DFT results

Crystal  Space group  System  Functional  Remark  d_min(Rh–Al) at peak stress (neighbor pairs of the unstrained lattice) [Å]  Longest Rh-Al distance at maximum stress among pairs that are neighbours in the undeformed lattice [Å]  Minimum Rh–Rh distance at maximum stress among atoms that are neighbors in the unstrained crystal [Å]  Length of the longest original Rh–Rh bond at the stress maximum [Å]  Minimum Al–Al distance at maximum stress among atoms that are neighbors in the unstrained crystal [Å]  Length of the longest original Al–Al bond at the stress maximum [Å]
RhAl  Pm-3m, cubic  in shear on (110) along [001], other stresses relaxed  r2SCAN  past the first instability in r2SCAN  2.43  3.07  2.97  3.11  2.97  3.11